How well do first-principles methods describe orthorhombic weberite Na2CoFeF7?

### Net moment
| source | value | notes |
|---|---|---|
| PBE+U | 0.182 μB/atom | calculated |
| r²SCAN | 0.182 μB/atom | calculated |
| expt. | 0.109 μB | saturation moment per atom, weberite, 4.2 K |